Simulation summary

wurtzite GaN with B on 8.33% of the cation sites, (0001) film at +2% biaxial strain, one quasi-random Ga44B4N48 cell, uniform polarization reversal through the layered hexagonal structure; DFT (PBEsol) (remark: not checked against measurements); ferroelectric switching barrier 403.1 meV per formula unit; end-point energy difference of the switching path (final minus initial) at fixed dopant arrangement 0.0 meV per formula unit
In-Ga-Zn oxide (amorphous, 3:1:2 metal atomic ratio), Zn atom (bonded to 4 O; 3.78 Å from the defect) at interstitial H (charge +1; as a hydroxyl; nearest metals Zn at 2.5 Å, In at 2.7 Å, Ga at 2.8 Å, Ga at 3.0 Å and In at 3.1 Å); LAK on r²SCAN geometries (remark: such values missed their lab check; a learned potential made the glass; the structure isn't a minimum in HSE06; the sign means little, as η is near 1); C_Q(⁶⁷Zn) -18.4 MHz
gas-phase reaction Fe(MeCp)2 → Fe(MeCp) + MeCp; r²SCAN-D4//PBE0-D3(BJ) (remark: not checked against measurements; a ground state's spin is unsure); bond dissociation enthalpy at 298 K 447.9 kJ mol⁻¹
[MnCl(H2O)5]⁺(aq), octahedral, S = 5/2; B3LYP-D4/C-PCM with no outer waters; largest harmonic wavenumber 3834 1/cm
fluorinated α-Al2O3(0001), with 15.3 F per nm², ligand transfer F* + SiHCl(CH3)2 → H* + SiFCl(CH3)2, which hands H to a top Al atom (originally bonded to 3 O and 3 F), 1.37 nm² cell; r²SCAN+rVV10; Bader charge of the reacting F atom at the transition state -0.92 e; Bader charge of the reacting Si atom at the transition state 3.02 e; Bader charge of the reacting H atom at the transition state -0.71 e
reaction InCl3(g) + SiH2Cl2(g) → In(SiHCl2)Cl2(g) + HCl(g); ωB97X-D3(BJ); entropy of activation at 298 K with respect to the free reactants (singlet channel, 1 bar standard state) -150.5 J/(mol K); ZPE contribution to ΔH‡ relative to the separated reactants on the singlet surface -7.7 kJ mol⁻¹
Si(111) with a full monolayer of atomic H in atop positions, ordered monolayer of the alkene C4H8 (Si-H* + R-CH=CH2 → Si-CH2CH2R*, R = ethyl), coverage 3.13 molecules nm⁻², 2 per surface cell; BEEF-vdW on rev-vdW-DF2 geometries (remark: this kind of calculation missed its lab check; such changes were mostly too negative); Φ_coated − Φ_uncoated (step in E_vac at zero band bending) -0.62 eV
freestanding anatase (I41/amd) TiO2 (001) slab with 6 cation layers, double-sided adsorption, 6 H2O per side per (2×2) cell of 57 Å²; one-shot HSE06 on r²SCAN+rVV10 orbitals and geometries (remark: not checked against measurements; some molecules are loosely bound and turn easily; sensitive to the arrangement of H; the k-mesh can miss a band edge); ionization energy of the surface with the higher vacuum level 6.91 eV; ionisation energy I measured to the lower of the slab's two vacuum levels 6.84 eV
orthorhombic Rh5Ge3 (Pbam), r2SCAN-relaxed structure, c < a < b; LAK; areal ballistic conductance for transport normal to the (001) plane 0.427 ×10¹⁵ S/m²; areal ballistic conductance for transport normal to the (100) plane 0.395 ×10¹⁵ S/m²; areal ballistic conductance for transport normal to the (010) plane 0.301 ×10¹⁵ S/m²; areal ballistic conductance for transport normal to the (110) plane 0.373 ×10¹⁵ S/m²; areal ballistic conductance for transport normal to the (101) plane 0.419 ×10¹⁵ S/m²; areal ballistic conductance for transport normal to the (011) plane 0.418 ×10¹⁵ S/m²
Cd-doped tetragonal (P42/nmc) Hf0.5Zr0.5O2 with Cd on 9.38% of cation sites and compensating vacancies on 4.69% of O sites, zero pressure, one Zr15Hf14Cd3O61 SQS; r2SCAN meta-GGA (remark: not checked against measurements; the tetragonal cell is distorted, and is tetragonal only on average); shortest pseudocubic lattice parameter 5.112 Å; intermediate pseudo-cubic cell parameter 5.122 Å; largest of the three pseudocubic cell lengths 5.143 Å
perovskite cell of 4 SrTiO3 units with 3 of its strontium atoms replaced by barium, lowest arrangement found, (001) film at -1% biaxial strain, space group Pm, pseudocubic axes a ≤ b; r²SCAN+rVV10 (remark: not checked against measurements; functionals give different space groups; for one orientation of the dopants; omits the quantum motion that keeps real SrTiO3 non-polar; includes local shifts around the defects); mean polar off-centring of titanium along the a axis 0.037 Å; average polar displacement of Ti along b 0.037 Å; average polar displacement of Ti along c 0.146 Å
quartz (SiO2) (P3221), complex of a B-on-Si substitution and a B-on-Si substitution, charge -1, spin 1/2, about C1 symmetry, nucleus: B with 4 O at 1.43 to 1.59 Å, part of the defect, 1.59 Å from the atom with the most spin; DD-PBE0 on HSE06 geometries; a_iso(¹¹B) -17.1 MHz; A_dip(¹¹B) (A∥ = A_iso + 2A_dip) 3.44 MHz; ¹¹B quadrupolar coupling constant C_Q 1.23 MHz; N↑ − N↓ in the atom's Voronoi cell -0.012 electrons